With PBE0-D3(BJ)/SMD//B3LYP-D4 with no outer waters, we obtain for the aqueous conversion of [Zr(NO2)(OH)3(H2O)2] (distorted octahedral, singlet, ligand bound by 1 O) to [Zr(NO2)(OH)3(H2O)3] (capped octahedral, singlet, ligand bound by 1 O) (balanced by liquid water; ligand, in any protonation state: nitrite) (remark: not checked against measurements) a standard Gibbs energy change at 25 °C of 33.6 kJ/mol.

With PBE0-D3(BJ)/SMD//B3LYP-D4 with no outer waters, we obtain for the aqueous conversion of [Hf(CO3)(OH)2(H2O)3] (pentagonal bipyramidal, singlet, ligand bound by 2 O) to [Hf(CO3)(OH)2(H2O)2] (trigonal prismatic, singlet, ligand bound by 2 O) (balanced by liquid water; ligand, in any protonation state: carbonate) (remark: not checked against measurements) a standard Gibbs energy change at 25 °C of 4.4 kJ/mol.

With ωB97M-V/SMD//B3LYP-D4 with no outer waters, we obtain for the aqueous conversion of [Ti(C6H6NO6)(OH)(H2O)] (distorted octahedral, singlet, ligand bound by 1 amine N and 3 carboxyl O) to [Ti(C6H6NO6)(OH)(H2O)2] (pentagonal bipyramidal, singlet, ligand bound by 1 amine N and 3 carboxyl O) (balanced by liquid water; ligand, in any protonation state: nitrilotriacetate) (remark: not checked against measurements) a standard Gibbs energy change at 25 °C of 19.7 kJ/mol.

Calculations on the aqueous conversion of [Cu(CH4N2S)(H2O)3]⁺ (distorted tetrahedral, singlet, ligand bound by 1 S) to [Cu(CH4N2S)(H2O)]⁺ (linear, singlet, ligand bound by 1 S) (balanced by liquid water; ligand, in any protonation state: thiourea) with ωB97M-V/SMD//B3LYP-D4 with no outer waters (remark: not checked against measurements) yield a standard Gibbs energy change at 25 °C of -6.0 kJ/mol.

Calculations on the aqueous conversion of [In(C6H4O2)(H2O)4]⁺ (octahedral, singlet, ligand bound by 2 phenolic O) to [In(C6H5O2)(OH)(H2O)4]⁺ (octahedral, singlet, ligand bound by 1 phenolic O, protonated at phenolic O) (balanced by liquid water; ligand, in any protonation state: catecholate) with ωB97M-V/SMD//B3LYP-D4 with no outer waters (remark: not checked against measurements) yield a standard Gibbs energy change at 25 °C of 21.4 kJ/mol.

Calculations on the aqueous conversion of [In(C2H3N3)2(H2O)4]³⁺ (octahedral, singlet, ligand bound by 2 ring N, protonated at ring N ×2) to [In(C2H3N3)2(H2O)5]³⁺ (pentagonal bipyramidal, singlet, ligand bound by 2 ring N, protonated at ring N ×2) (balanced by liquid water; ligand, in any protonation state: 1,2,4-triazole) with PBE0-D3(BJ)/SMD//B3LYP-D4 with no outer waters (remark: not checked against measurements) yield a standard Gibbs energy change at 25 °C of 7.0 kJ/mol.

Calculations on the aqueous conversion of [Fe(C2H4NO2)(H2O)4]⁺ (octahedral, quintet, ligand bound by 1 amine N and 1 carboxyl O) to [Fe(C2H4NO2)(H2O)3]⁺ (trigonal bipyramidal, quintet, ligand bound by 1 amine N and 1 carboxyl O) (balanced by liquid water; ligand, in any protonation state: glycinate) with LC-ωPBE-D3(BJ)/SMD//B3LYP-D4 with no outer waters (remark: not checked against measurements) yield a standard Gibbs energy change at 25 °C of 8.8 kJ/mol.

With r²SCAN-D4/SMD//B3LYP-D4 with no outer waters, we obtain for the aqueous conversion of [Zn(C3H5NO2S)(H2O)2] (distorted trigonal bipyramidal, singlet, ligand bound by 1 amine N, 1 carboxyl O and 1 thiol S) to [Zn(C3H5NO2S)(H2O)3] (trigonal bipyramidal, singlet, ligand bound by 1 amine N and 1 thiol S) (balanced by liquid water; ligand, in any protonation state: L-cysteinate) (remark: not checked against measurements) a standard Gibbs energy change at 25 °C of 6.3 kJ/mol.

Calculations on the aqueous conversion of [In(NO3)(H2O)5]²⁺ (octahedral, singlet, ligand bound by 1 O) to [In(NO3)(H2O)5]²⁺ (pentagonal bipyramidal, singlet, ligand bound by 2 O) (ligand, in any protonation state: nitrate) with LC-ωPBE-D3(BJ)/SMD//B3LYP-D4 with no outer waters (remark: not checked against measurements) yield a standard Gibbs energy change at 25 °C of -1.5 kJ/mol.

With ωB97M-V/SMD//B3LYP-D4 with 12 explicit outer waters and a learned potential's vibrations, we obtain for the aqueous conversion of [MoO(NH2OH)(OH)3] (square pyramidal, doublet, ligand bound by 1 O on N, protonated at amine N) to [MoO(NH2OH)(OH)3(H2O)] (octahedral, doublet, ligand bound by 1 O on N, protonated at amine N) (balanced by liquid water; ligand, in any protonation state: hydroxylamine) (remark: not checked against measurements; unsure by about 10 kJ/mol) a standard Gibbs energy change at 25 °C of 0.0 kJ/mol.

Calculations on the aqueous conversion of [Si(C3H2O4)2(OH)(H2O)]⁻ (octahedral, singlet, ligand bound by 4 carboxyl O) to [Si(C3H2O4)(C3H3O4)(OH)2]⁻ (trigonal bipyramidal, singlet, ligand bound by 3 carboxyl O, protonated at carboxyl O) (balanced by liquid water; ligand, in any protonation state: malonate) with ωB97M-V/SMD//B3LYP-D4 with no outer waters (remark: not checked against measurements) yield a standard Gibbs energy change at 25 °C of -9.3 kJ/mol.

With r²SCAN-D4/SMD//B3LYP-D4 with no outer waters, we obtain for the aqueous conversion of [V(OH)3(H2O)3] (octahedral, triplet) to [V(OH)3(H2O)2] (trigonal bipyramidal, triplet) (any H2O consumed or released counted as liquid water) (remark: not checked against measurements) a standard Gibbs energy change at 25 °C of -17.8 kJ/mol.

Calculations on the aqueous conversion of [Zn(C6H5O7)(H2O)3]⁻ (octahedral, singlet, ligand bound by 1 alcohol OH and 2 carboxyl O, protonated at coordinated alcohol O) to [Zn(C6H5O7)(H2O)2]⁻ (trigonal bipyramidal, singlet, ligand bound by 1 alcohol OH and 2 carboxyl O, protonated at coordinated alcohol O) (balanced by liquid water; ligand, in any protonation state: citrate) with PBE0-D3(BJ)/SMD//B3LYP-D4 with no outer waters (remark: not checked against measurements) yield a standard Gibbs energy change at 25 °C of 2.6 kJ/mol.

With PBE0-D3(BJ)/SMD//B3LYP-D4 with no outer waters, we obtain for the aqueous conversion of [GaCl(H2O)5]²⁺ (octahedral, singlet) to [GaCl(H2O)4]²⁺ (trigonal bipyramidal, singlet) (any H2O consumed or released counted as liquid water) (remark: not checked against measurements) a standard Gibbs energy change at 25 °C of 24.0 kJ/mol.

Calculations on the aqueous conversion of [ZnF2(H2O)4] (octahedral, singlet) to [ZnF2(H2O)3] (trigonal bipyramidal, singlet) (balanced by liquid water) with r²SCAN-D4/SMD//B3LYP-D4 with no outer waters (remark: not checked against measurements) yield a standard Gibbs energy change at 25 °C of -2.1 kJ/mol.

Calculations on the aqueous conversion of [La(NH3)(OH)(H2O)7]²⁺ (tricapped trigonal prismatic, singlet) to [La(NH3)(OH)(H2O)6]²⁺ (square antiprismatic, singlet) (any H2O consumed or released counted as liquid water) with LC-ωPBE-D3(BJ)/SMD//B3LYP-D4 with no outer waters (remark: not checked against measurements) yield a standard Gibbs energy change at 25 °C of -13.6 kJ/mol.